Simulation summary

formula, space group, case, functional, remark, "lowest principal value of the elastic dipole (positive if it expands the crystal) (charge +2, Fermi level at the valence band top) [eV]", "middle principal value of the elastic dipole (positive if it expands the crystal) (charge +2, Fermi level at the valence band top) [eV]", "highest principal value of the elastic dipole (positive if it expands the crystal) (charge +2, Fermi level at the valence band top) [eV]"
wurtzite gallium nitride, No. 186, "interstitial beryllium atom, lowest-energy structure taken separately for each charge", DFT-r2SCAN, not checked against measurements, 9.2, 9.3, 9.3